Computed values

Task: estimate the r2SCAN result for Cr3Fe [Pm-3n] (remark: doubtful).
Answer: lowest optical phonon frequency at Γ (imaginary shown as negative) 150.2 cm⁻¹

Task: estimate the HSE06 result for CuFeAg2As2O8 [P-4] (remark: doubtful: it relaxed to a cell whose proportions differ from the given one's by over 8%).
Answer: maximum atom-resolved spin moment 3.539 Bohr magnetons

Q: What does WC give for Zr5Cu2Al [I4/mmm]?
A: The DOS within ~0.2 eV of EF is 0.804 states/eV per atom.

Q: What does HSE06+D3 give for the ruthenium oxide RuO4 [C2/c] ((001) plane strained biaxially by -1%)?
A: The mean atomic volume is 16.1 Å³/atom.

Q: What does HSE06 give for the Fr-Rb-Cu compound Fr3RbCu4 [Pmmm]?
A: The formation energy from the elements is 0.47 eV atom⁻¹.

Task: estimate the optB88-vdW result for the niobium molybdenum nitride NbMoN2 [P-6m2].
Answer: θD^el 699.5 K

Q: What does CHGNet 0.3.0 (machine-learned potential) give for W2MoCo2Ni7 [C2/m] (-3% biaxial strain in the (010) plane)?
A: The mean atomic volume is 11.5 Å³/atom.

Q: What does BLYP give for the Ti-Nb-W-Al compound TiNb3W3Al [R3]?
A: The DOS within ~0.2 eV of EF is 0.670 states/eV per atom.

Q: What does PBE0-1/3 give for Cd6S2Se3Te [Cm] (+1.6% biaxial strain parallel to (001), zero out-of-plane strain)?
A: The calculated Eg (direct) is 2.404 eV.

Task: estimate the BEEF-vdW result for the tin lead arsenide SnPbAs2 [R3m].
Answer: formation energy from the elements 0.09 eV atom⁻¹

Task: estimate the HSE06 result for the silver copper bismuth selenide AgCu2BiSe4 [I-42m].
Answer: lowest optical phonon frequency at Γ (imaginary shown as negative) 33.78 cm⁻¹

Q: What does TASK give for BaAsP2 [P-1]?
A: The calculated band gap is 1.27 eV.

Q: What does HSE06 give for the beryllium cadmium telluride BeCd4Te5 [I-4]?
A: The calculated band gap is 2.03 eV.

Task: estimate the DD-r²SCANH result for TlSrO6I [P312].
Answer: calculated Eg (direct) 4.615 eV

Q: What does HISS give for the strontium ruthenium zinc oxide Sr2RuZnO6 [I4/m]?
A: The bulk elastic modulus is 157 GPa.

Q: What does r²SCAN+D3(BJ) give for SiHF3 [P63] (pressure: 8 GPa) (remark: doubtful: two programs disagree under rVV10)?
A: The electron effective mass is 2.62 mₑ.

Task: estimate the r2SCAN result for the barium nickel arsenide Ba2NiAs2 [I4/mmm].
Answer: calculated band gap 0.00 eV

Task: estimate the HSE06 result for SrGeH6 [Fm-3m].
Answer: calculated band gap 2.16 eV

Q: What does HSE06 give for ordered AlP0.5As0.5 [R3m] ((10-10) plane strained biaxially by -2.4%)?
A: The mean atomic volume is 20.9 Å³/atom.

Q: What does B1WC give for CdAgCuSiSe2Te2 [C2]?
A: The calculated band gap is 1.08 eV.

Q: What does SevenNet-0 (machine-learned potential) give for the strontium cadmium hydride Sr2CdH6 [P-3m1] (fixed Sr2MgH6 cell)?
A: The GH is 22.18 GPa, the VRH Young's modulus is 57.54 GPa, the stiffness matrix element C11 is 72.53 GPa, the stiffness matrix element C12 is 34.50 GPa, the stiffness matrix element C13 is 33.81 GPa and the stiffness matrix element C33 is 76.10 GPa.

Q: What does r2SCAN give for Ta2Mn4FeIr [Pm] (remark: not the ground state)?
A: The DOS within ~0.2 eV of EF is 0.721 states/eV per atom, the near-EF spin polarization is -19.30 % and the maximum atom-resolved spin moment is 3.545 Bohr magnetons.

Q: What does vdW-DF-C09 give for CdTi2Mo [P4/mmm]?
A: The mean atomic volume is 16.8 Å³/atom.

Q: What does mBEEF give for the Ti-W-Cu compound Ti4WCu3 [P4/mmm] ((100) plane strained biaxially by -4.5%)?
A: The DOS within ~0.2 eV of EF is 0.960 states/eV per atom, the near-EF spin polarization is 12.43 % and the maximum atom-resolved spin moment is 0.826 Bohr magnetons.